First-principles data

Calculations on triclinic NiAg2Cu2Ir2 in P1, No. 1 (P1-ordered, unlike-pair fraction 46%) with HSE12s (remark: doubtful: it includes the strain energy of another functional's geometry) yield an energy measured from that of the Cm ordering with an unlike-pair fraction of 82% of -142.9 meV per atom.
With DFT-LDA, we obtain for monoclinic YSO in C2/m, No. 12 (Cm-ordered, unlike-pair fraction 54%) (remark: doubtful: it includes the strain energy of another functional's geometry) an energy measured from that of the Cm ordering with an unlike-pair fraction of 82% of 259.6 meV per atom.